Q: What does a mean-field microkinetic model on optB88-vdW//rev-vdW-DF2 (worse than guessing on published processes) give for the RuOF4/CH3CH2OH thermal ALD process for Ru on Ru(0001) (doses: 10 Pa for 2 s then 100 Pa for 10 s, with 5 s purges) (remark: this model missed its lab check; no growth of Ru, with solid RuO2 favoured; that may be false, as this functional puts deposition too far uphill)?
A: The net Ru gain per ALD cycle at a substrate temperature of 100 °C is 0.00 atoms/nm².